DFT results

Calculations on a neutral vacancy on the W sublattice (V_W) in tetragonal NbWGeSi3 (P4mm) (24-site supercell) with HSE yield a density of states within about 0.4 eV of the Fermi level of 0.248 states/eV per atom.